Simulation summary

PBEsol + non-self-consistent spin-orbit coupling on rescaled r2SCAN geometries predicts that a free-standing 1.1 nm thick (11-20) film of Os in P63/mmc (8 atomic layers) (remark: the relaxation wasn't fully converged; functionals differ widely on its moments) has a density of states at the Fermi level of 1.00 states/(eV atom).
PBEsol + non-self-consistent spin-orbit coupling on rescaled r2SCAN geometries gives a freestanding (112) thin film (t = 1.8 nm) of tantalum arsenide in I4_1md, #109 (asymmetric slab of 16 atomic layers, Ta-terminated top surface) (remark: functionals differ widely on its moments; run without spin, though it may be magnetic) a density of states at the Fermi level of 0.488 states/(eV atom).
PBEsol + non-self-consistent spin-orbit coupling on rescaled r2SCAN geometries predicts that a freestanding (112) thin film (t = 0.45 nm) of niobium arsenide in I4_1md, #109 (asymmetric slab of 4 atomic layers, Nb-terminated top surface) has a broadened density of states at the Fermi level (E_F in the band gap) of 0.0934 states/(eV atom).
PBEsol + non-self-consistent spin-orbit coupling on rescaled r2SCAN geometries predicts that a freestanding (110) thin film (t = 0.68 nm) of tungsten disilicide in I4/mmm, #139 (3-atomic-layer slab, ordered O adsorption on the top side at a coverage of 5.6 × 10¹⁴ atoms/cm²) has a density of states at the Fermi energy per conductor atom of 0.720 states/(eV atom).
RPBE on rescaled r2SCAN geometries predicts that a freestanding (110) thin film (t = 1.05 nm) of ruthenium aluminide in Pm-3m, #221 (5-atomic-layer slab, ordered O adsorption on the top side at a coverage of 7.9 × 10¹⁴ atoms/cm²) (remark: functionals differ widely on its moments) has a density of states at the Fermi energy per conductor atom of 1.11 states/(eV atom).
LDA on PBEsol geometries gives randomly placed Si atoms on Co sites in Co in P63/mmc (3.1 per 100 lattice sites, begun with parallel moments) a density of states at the Fermi level of 0.88 states/(eV atom).
GGA-PBEsol gives chemical (antisite) disorder in zirconium trialuminide in I4/mmm, #139 (D0_23 structure, long-range order parameter S = 0.90 (1 = ordered, 0 = random)) a density of states at the Fermi level of 0.33 states/(eV atom) and an energy per atom relative to the perfect crystal of 0.068 eV/atom.
GGA-PBEsol predicts that randomly distributed O interstitials in dinickel silicide in Pnma, #62 (6.2 defects per 100 lattice sites) has a density of states at the Fermi level of 0.40 states/(eV atom).
PBEsol on rescaled r2SCAN geometries gives a freestanding (100) thin film (t = 1.79 nm) of copper in Fm-3m, #225 (10 ML thick) a density of states at the Fermi level of 0.301 states/(eV atom).
r²SCAN predicts that a free-standing [100] NW (diameter 0.79 nm) of titanium trialuminide in I4/mmm, #139 (D022 structure, 12 atoms per repeat, as Al9Ti3) (remark: magnetic here, unlike the bulk, perhaps spuriously) has a density of states at the Fermi level of 0.303 states/(eV atom).
GGA-PBEsol gives randomly placed Ti atoms on Si sites in TiSi2 in Fddd (6.2 per 100 lattice sites, or 9% of the Si sites) a density of states at the Fermi level of 0.53 states/(eV atom).
GGA-PBEsol predicts that amorphous Al4Ca (melt-quenched) (remark: a learned potential made the glass) has a density of states at the Fermi level of 0.43 states/(eV atom) and an energy above the I4/mmm crystal of 0.092 eV/atom.
LDA on PBEsol geometries predicts that randomly distributed O interstitials in titanium in P6_3/mmc, #194 (12.0 defects per 100 lattice sites) has a density of states at the Fermi level of 0.86 states/(eV atom).
RPBE on rescaled r2SCAN geometries gives a free-standing [100] NW (diameter 0.92 nm) of scandium trialuminide in Pm-3m, #221 (16-atom Al12Sc4 repeat unit) a density of states at the Fermi level of 0.393 states/(eV atom).
r2SCAN on PBEsol geometries predicts that aluminum atoms randomly occupying platinum lattice sites in AlPt in P2_13, #198 (12% of Pt sites, equivalent to 6.2 per 100 total lattice sites) has a density of states at the Fermi level of 0.23 states/(eV atom).
LDA on PBEsol geometries gives Rh80Al20 as a non-crystalline solid (quenched from the melt) (remark: one sample is partly crystalline; a learned potential made the glass) a density of states at the Fermi level of 1.2 states/(eV atom).